First-principles data

- H interstitial near the amorphous ZrO₂/amorphous Al₂O₃ interface, site in a-ZrO₂ at 1.6 Å from interface no. 2, bound to 1 O in the +1 state and to 2 Zr in the -1 state: TASK (remark: one site in one model; shallow levels aren't counted; its depth differs with its charge) stable charge with the Fermi level at the VBM of amorphous ZrO2 1 e, stable charge with the Fermi level at the CBM of amorphous ZrO2 -1 e